Simulation summary

PdRuHfSi$_2$ [#119] | GGA-PBEsol (remark: without LO-TO splitting) | top zone-centre optical mode: 559 1/cm
vacancy-ordered double perovskite PtRb$_2$Cl$_6$ | r²SCAN | crystal density: 3.884 g/cm³ | mean nearest-neighbour distance: 2.600 Å | unit-cell parameter a: 9.965 Å | average nearest-neighbor distance at the 6-coordinate Pt site: 2.335 Å [observed: density 3.94 g/cm³ (cubic, 291 K), a = 9.88 Å (K2PtCl6 type)]